DFT results

| Compound | Case | Functional | Remark | Core-level Al 2p3/2 binding energy (from the vacuum level of the adsorbate-free surface, calibrated to one measured line) [eV] |
|---|---|---|---|---|
| a-Al2O3 (7.2 F/nm²) | surface Al atom (bonded to F and 3 O, and to C of the adsorbate; 1.4 Å below the adsorbate-free surface's top heavy atom) beside intact adsorbed AlMe3, adsorption density 0.90 nm⁻² | HSE06 ΔSCF on r2SCAN+rVV10 geometries | its lab check passed, but had no case like this; one small patch, and a learned potential made the glass; the surface is metastable, as it has a lower form; partly dissociated, with a bond stretched by over 18%; its calibration, in a metal, may not carry over; at best metastable, as a reacted form is lower; a bond of the surface opens | 81.10 |